Computed values

trigonal ZrTa2C3 (space group P-3m1, No. 164), substitutional N impurity at the C site (site 2 of 4), on 1 of 18 sublattice sites; PET-OMat-S (machine-learned potential); ΔE_sub -1.38 eV
GaGeTe, neutral Te vacancy in a sheet, cell size N_atoms = 24; DFT-LDA (remark: doubtful); ionization energy 4.93 eV
monoclinic SnPbGe2Se4 (space group Pm, No. 6), neutral Cu interstitial defect, 32-atom cell, chemical potentials of the pure elements; rVV10; energy of formation 0.88 eV
trigonal PtS2 (space group P-3m1, No. 164), nanosheet, 1 layer thick; PET-MAD-S 1.6+D3(BJ) (machine-learned potential); E_f -0.43 eV atom⁻¹
orthorhombic WRuO4 (space group Cmmm, No. 65); DFT (PBE); mean density of states in a window of roughly ±0.2 eV centred on E_F 0.441 states/eV per atom
tetragonal CuO (space group P42/mmc, No. 131); SevenNet-0 (machine-learned potential); E_f -0.61 eV atom⁻¹; vs lab value: CuO (C2/c): formation enthalpy -157 kJ/mol (298 K)
monoclinic HfSn2S6 (space group C2/m, No. 12); PET-OMAD-S+D3(BJ) (machine-learned potential); E_f -0.93 eV atom⁻¹
trigonal SnO2 (space group P3121, No. 152), (0001)-oriented surface, 10.4 Å thick film; DFT (PBEsol); surface formation energy 0.58 J/m^2